Simulation summary

1. FrSm63 (space group Fm-3m): DFT-PBEsol density 7.86 g/cm³, energy above competing phases 36 meV/atom, states at Fermi level 1.32 per eV per atom